DFT results

| Formula | Space group | Case | Functional | Density of states N(E) averaged over approximately E<sub>F</sub> ± 0.4 eV [states/eV per atom] |
|---|---|---|---|---|
| SrAg6As2 | P4/mmm | neutral As vacancy, 36-atom cell | r2SCAN | 0.278 |